DFT results

- amorphous gallium-zinc oxide (1:2 Ga:Zn), Ga atom (with a share of the trapped electrons; neighbours O at 1.83, 1.91 and 1.91 Å; nearest metal Ga at 2.52 Å; 1.5 Å from the defect) at an O vacancy with one H 2.8 Å away (charge -1; as H on metal; the missing O was bonded to 3 Ga; the metals nearest to the vacant site are Ga at 1.5 Å, Ga at 1.6 Å, Ga at 2.5 Å, Zn at 3.3 Å and Zn at 3.7 Å): r2SCAN meta-GGA (remark: such values missed their lab check; a learned potential made the glass; metals trap two of the electrons, and in HSE06 such forms are almost never as stable as charge +1) quadrupole coupling C_Q of ⁷¹Ga -25.6 MHz, field-gradient asymmetry η 0.76